First-principles data

perovskite SrTiO3 with 1 Hf for Ti in 4 formula units, (001) film at -1% biaxial strain, space group P1, pseudocubic axes a ≤ b
functional: DFT (LDA)
remark: the same calculation in r2SCAN+rVV10 missed its lab check; functionals give different space groups; for one orientation of the dopants; the cell is polar, so this may be a frozen ferroelectric's response; r2SCAN+rVV10 missed a lab check of how strain shifts anatase's soft mode; omits the quantum motion that keeps real SrTiO3 non-polar
wavenumber of the soft transverse optical phonon polarised along a: 85 cm⁻¹
wavenumber of the soft transverse optical phonon polarised along b: 85 cm⁻¹
wavenumber of the soft transverse optical phonon polarised along c: 174 cm⁻¹
relative weight of the soft mode in the phonon part of the permittivity (E ∥ a): 0.29
fraction of the b-axis ionic permittivity due to the soft mode: 0.39
fraction of the c-axis ionic permittivity due to the soft mode: 0.25

perovskite compound YScO3, orthorhombic Pnma, fully relaxed, pseudocubic setting with a ≤ b ≤ c
functional: DFT (LDA)
remark: the same calculation in r2SCAN+rVV10 missed its lab check
wavenumber of the soft transverse optical phonon polarised along a: 191 cm⁻¹
wavenumber of the soft transverse optical phonon polarised along b: 191 cm⁻¹
wavenumber of the soft transverse optical phonon polarised along c: 126 cm⁻¹
relative weight of the soft mode in the phonon part of the permittivity (E ∥ a): 0.27
fraction of the b-axis ionic permittivity due to the soft mode: 0.27
fraction of the c-axis ionic permittivity due to the soft mode: 0.66

Ba-substituted perovskite SrTiO3 (3 Ba on Sr sites per 4 formula units), lowest arrangement found, (111) film at -2% biaxial strain, space group Pm, pseudocubic axes a ≤ b ≤ c
functional: DFT (LDA)
remark: the same calculation in r2SCAN+rVV10 missed its lab check; functionals disagree on how polar it is; for one orientation of the dopants; the cell is polar, so this may be a frozen ferroelectric's response; r2SCAN+rVV10 missed a lab check of how strain shifts anatase's soft mode; omits the quantum motion that keeps real SrTiO3 non-polar
wavenumber of the soft transverse optical phonon polarised along a: 80 cm⁻¹
wavenumber of the soft transverse optical phonon polarised along b: 80 cm⁻¹
wavenumber of the soft transverse optical phonon polarised along c: 80 cm⁻¹
relative weight of the soft mode in the phonon part of the permittivity (E ∥ a): 0.26
fraction of the b-axis ionic permittivity due to the soft mode: 0.32
fraction of the c-axis ionic permittivity due to the soft mode: 0.32

RP-phase Sr2TiO4, (001) thin film, -2% in-plane biaxial strain, I4/mmm, ideal Ruddlesden-Popper setting with a ≤ b
functional: r2SCAN+rVV10
remark: this method missed its lab check; r2SCAN+rVV10 missed a lab check of how strain shifts anatase's soft mode
wavenumber of the soft transverse optical phonon polarised along a: 179 cm⁻¹
wavenumber of the soft transverse optical phonon polarised along b: 179 cm⁻¹
wavenumber of the soft transverse optical phonon polarised along c: 219 cm⁻¹
relative weight of the soft mode in the phonon part of the permittivity (E ∥ a): 0.36
fraction of the b-axis ionic permittivity due to the soft mode: 0.36
fraction of the c-axis ionic permittivity due to the soft mode: 0.33

rutile-phase TiO2 containing 2 Sc in place of Ti and 1 vacant O site per 8 formula units, -2% biaxially strained (110) film, most stable arrangement identified, orthorhombic Imm2, axes as in ideal rutile, taking a ≤ b
functional: DFT (LDA)
remark: the same calculation in r2SCAN+rVV10 missed its lab check; for one orientation of the dopants; r2SCAN+rVV10 missed a lab check of how strain shifts anatase's soft mode; undoped rutile TiO2 comes out much too soft
wavenumber of the soft transverse optical phonon polarised along a: 271 cm⁻¹
wavenumber of the soft transverse optical phonon polarised along b: 271 cm⁻¹
wavenumber of the soft transverse optical phonon polarised along c: 274 cm⁻¹
relative weight of the soft mode in the phonon part of the permittivity (E ∥ a): 0.24
fraction of the b-axis ionic permittivity due to the soft mode: 0.24
fraction of the c-axis ionic permittivity due to the soft mode: 0.11

anatase TiO2 supercell of 12 formula units with 1 Ti replaced by Zn and 1 O vacancy, lowest-energy arrangement identified, unstressed, Cm, a ≤ b in the ideal anatase setting
functional: DFT (LDA)
remark: the same calculation in r2SCAN+rVV10 missed its lab check
wavenumber of the soft transverse optical phonon polarised along a: 252 cm⁻¹
wavenumber of the soft transverse optical phonon polarised along b: 118 cm⁻¹
wavenumber of the soft transverse optical phonon polarised along c: 358 cm⁻¹
relative weight of the soft mode in the phonon part of the permittivity (E ∥ a): 0.29
fraction of the b-axis ionic permittivity due to the soft mode: 0.12
fraction of the c-axis ionic permittivity due to the soft mode: 0.26

rutile-phase TiO2 containing 2 Sc in place of Ti and 1 vacant O site per 8 formula units, lowest arrangement found, (110) film clamped to the lattice of IrO2, space group Imm2, the ideal rutile cell's axes a ≤ b
functional: r2SCAN+rVV10
remark: this method missed its lab check; for one orientation of the dopants; r2SCAN+rVV10 missed a lab check of how strain shifts anatase's soft mode; undoped rutile TiO2 comes out much too soft
wavenumber of the soft transverse optical phonon polarised along a: 217 cm⁻¹
wavenumber of the soft transverse optical phonon polarised along b: 217 cm⁻¹
wavenumber of the soft transverse optical phonon polarised along c: 95 cm⁻¹
relative weight of the soft mode in the phonon part of the permittivity (E ∥ a): 0.14
fraction of the b-axis ionic permittivity due to the soft mode: 0.14
fraction of the c-axis ionic permittivity due to the soft mode: 0.26

a (001) superlattice of perovskite SrTiO3 and CaHfO3, 1 and 1 cation planes in turn, stress-free, space group Pc, pseudocubic axes a ≤ b
functional: DFT (LDA)
remark: the same calculation in r2SCAN+rVV10 missed its lab check; the cell is polar, so this may be a frozen ferroelectric's response; omits the quantum motion that keeps real SrTiO3 non-polar
wavenumber of the soft transverse optical phonon polarised along a: 65 cm⁻¹
wavenumber of the soft transverse optical phonon polarised along b: 65 cm⁻¹
wavenumber of the soft transverse optical phonon polarised along c: 65 cm⁻¹
relative weight of the soft mode in the phonon part of the permittivity (E ∥ a): 0.13
fraction of the b-axis ionic permittivity due to the soft mode: 0.13
fraction of the c-axis ionic permittivity due to the soft mode: 0.46